| Crystal | Symmetry | Case | Theory | Remark | Result |
|---|---|---|---|---|---|
| ordered Sn₀.₇₅Si₀.₂₅O₂ | Cmmm | - | DFT (PBE) | - | longest distance from O to its first shell of neighbours 2.064 Å |
| Sn₂GeSiO₈ | Cmm2 | +2% biaxial strain in the (001) plane | DFT (PBE) | - | longest distance from O to its first shell of neighbours 2.090 Å; strain normal to the (001) plane -1.093 % |
| InGaO₃ | Cm | -1% uniaxial strain along [010] | DFT (PBE) | - | longest distance from O to its first shell of neighbours 2.215 Å; mean transverse strain 0.275 % |
| tantalum pentoxide | Cmmm | at 7.5 GPa | DFT (PBEsol) | - | longest distance from O to its first shell of neighbours 2.173 Å; change in volume -3.018 % |
| Sr₂PtO₂S₂ | Imm2 | +0.5% uniaxial strain along [001] | DFT (PBE) | - | longest distance from O to its first shell of neighbours 2.103 Å; mean transverse strain -0.105 % |
| HfTiO4 | P21212 | -2% biaxial strain in the (001) plane | DFT (PBE) | - | longest distance from O to its first shell of neighbours 2.193 Å; strain normal to the (001) plane 2.130 % |
| HfNbTi₂O₈ | Pmmm | - | DFT (r2SCAN) | - | longest distance from O to its first shell of neighbours 2.074 Å |
| orthorhombic perovskite barium titanate | - | +2.4% biaxial strain in the (001) plane | DFT (PBEsol) | - | longest distance from O to its first shell of neighbours 2.035 Å; strain normal to the (001) plane -1.053 % |
| HfTiZr2O8 | P-42m | +3% uniaxial strain along [001], other dimensions held | DFT (PBE) | doubtful | longest distance from O to its first shell of neighbours 2.184 Å |
| Sc₂GaAlO₆ | Cm | -0.5% uniaxial strain along [100] | DFT (PBEsol) | - | longest distance from O to its first shell of neighbours 2.261 Å; mean transverse strain 0.085 % |
| AlNbO4 | Cmmm | +0.8% biaxial strain in the (010) plane | DFT (PBE) | - | longest distance from O to its first shell of neighbours 2.000 Å; strain normal to the (010) plane -0.519 % |
| InAlO3 | Cm | -2% biaxial strain in the (001) plane | DFT (PBEsol) | - | longest distance from O to its first shell of neighbours 2.175 Å; strain normal to the (001) plane 1.032 % |
| BST50 | Pmm2 | +0.5% biaxial strain in the (100) plane | DFT (PBEsol) | - | longest distance from O to its first shell of neighbours 2.018 Å; strain normal to the (100) plane -0.327 % |
| RhIrO₄ | Cmmm | - | DFT (r2SCAN) | - | longest distance from O to its first shell of neighbours 1.994 Å |
| Sn₂PO₄Cl | Ama2 | - | DFT (PBEsol) | - | longest distance from O to its first shell of neighbours 1.568 Å |
| SrCaZr2O6 | Imm2 | at 10 GPa | DFT-LDA | - | longest distance from O to its first shell of neighbours 2.262 Å; change in volume -5.088 % |